DFT results

With r²SCAN+rVV10, we obtain for Bi substituting for Se (next to 4 Zn) in HgZn3Se2Te2 [P3m1] (1 in 8) a substitution energy of 2.48 eV. With MACE-MPA-0 (machine-learned potential), we obtain for gold on the zinc site (Au_{Zn}) (site 2 of 5) in trigonal Zn5MgTe6 [No. 156] (1 in 15) a substitution energy of 1.20 eV. With r2SCAN, we obtain for Zr substituting for Ta in TaPd [P4/nmm] (1 in 16) a substitution energy of -0.61 eV. Calculations on V substituting for Sc in YScO2 [R-3m] (1 in 7) with PBEsol yield a substitution energy of 2.49 eV. Calculations on indium on the titanium site (In_{Ti}) (5-fold site) in monoclinic Ti2HfGeO8 [No. 8] (1 in 6) with vdW-DF-C09 (remark: doubtful: it includes the strain energy of another functional's geometry) yield a substitution energy of 7.03 eV. With LDA, we obtain for cadmium on the mercury site (Cd_{Hg}) in orthorhombic HHgOF [No. 19] (1 in 8) (remark: doubtful: it includes the strain energy of another functional's geometry) a substitution energy of -1.76 eV. With r²SCAN+rVV10+SOC, we obtain for molybdenum on the tantalum site (Mo_{Ta}) (site 3 of 3) in rhombohedral WTa3O6 [No. 146] (1 in 12) (remark: doubtful: the cells may differ in a second way, such as a distortion that only some of them made, so their differences needn't come from the stated change) a substitution energy of -0.46 eV. With r²SCAN+rVV10, we obtain for bismuth on the titanium site (Bi_{Ti}) (site 2 of 2) in orthorhombic Ti2HfSiO8 [No. 35] (1 in 4) a substitution energy of 8.14 eV. With r2SCAN, we obtain for tantalum on the titanium site (Ta_{Ti}) in inverse spinel TiCo2O4 [No. 74] (1 in 4) (remark: not the ground state) a substitution energy of 1.19 eV. Calculations on oxygen on the nitrogen site (O_{N}) (next to 2 Ge and 2 Si) in orthorhombic SnGe2Si3N8 [No. 44] (1 in 16) with MACE-MPA-0 (machine-learned potential) yield a substitution energy of -2.11 eV. With r²SCAN+rVV10, we obtain for oxygen on the nitrogen site (O_{N}) (site 3 of 4) in monoclinic ZrHf6N7 [No. 12] (1 in 21) (remark: doubtful: it includes the strain energy of another functional's geometry) a substitution energy of -0.94 eV. With PBEsol, we obtain for yttrium on the zirconium site (Y_{Zr}) (11-fold site) in trigonal Bi2Zr6As [No. 157] (1 in 18) a substitution energy of -0.43 eV. With HSE06, we obtain for potassium on the lanthanum site (K_{La}) (next to 2 As, 1 Sb and 3 Te) in triclinic La6Sb2AsTe3 [No. 2] (1 in 18) a substitution energy of 1.59 eV. Calculations on iodine on the sulfur site (I_{S}) (site 4 of 4) in monoclinic In5RbS8 [No. 12] (1 in 16) with MACE-MPA-0 (machine-learned potential) yield a substitution energy of 0.24 eV. Calculations on sodium on the zirconium site (Na_{Zr}) (15-fold site) in orthorhombic AlZr3C [No. 63] (1 in 18) with r²SCAN+SOC (remark: doubtful: it includes the strain energy of another functional's geometry) yield a substitution energy of 3.19 eV. With PBEsol, we obtain for Cd substituting for Zn (next to 12 Ni, 1 Zn and 3 Zr) in ZrNi8Zn3 [P3m1] (1 in 9) a substitution energy of 0.26 eV. Calculations on tellurium on the bismuth site (Te_{Bi}) in rhombohedral TaBiBa2O6 [No. 148] (1 in 4) with r2SCAN yield a substitution energy of 2.23 eV. Calculations on Au substituting for Hf in Hf2Ge [I4/mcm] (1 in 16) with r²SCAN+SOC (remark: doubtful: it includes the strain energy of another functional's geometry) yield a substitution energy of 2.10 eV. Calculations on Cd substituting for Ga (site 1 of 4) in Ga4Al4NP7 [P1] (1 in 8) with PBEsol (remark: doubtful: it relaxed to a cell whose proportions differ from the given one's by over 8%) yield a substitution energy of 1.56 eV. Calculations on Ga substituting for Mg in MgLaNO [Pca21] (1 in 8) with AM05 (remark: doubtful: it includes the strain energy of another functional's geometry) yield a substitution energy of 1.92 eV. Calculations on lead on the indium site (Pb_{In}) (8-fold site) in monoclinic In3Zn8La3 [No. 12] (1 in 6) with PET-OMat-S (machine-learned potential) yield a substitution energy of 0.22 eV. Calculations on iron on the sulfur site (Fe_{S}) in monoclinic SO3 [No. 14] (1 in 8) with r²SCAN+rVV10 (remark: doubtful) yield a substitution energy of 1.94 eV. With HSE06+D3(BJ), we obtain for Sb substituting for Se (site 3 of 3) in Hf2SnSSe5 [Cm] (1 in 30) (remark: doubtful: it includes the strain energy of another functional's geometry) a substitution energy of 2.77 eV. Calculations on Cu substituting for W in WAl5 [P6322] (1 in 6) with HSE06 yield a substitution energy of 2.13 eV.